Calculated properties

Tungsten impurity atoms dissolved in cubic Rh (Fm-3m) was studied in r2SCAN meta-GGA (remark: this method missed its lab check on differences between solutes), where its equilibrium activation enthalpy of vacancy-assisted diffusion, with its most stable site as the zero of energy equals 4.18 eV.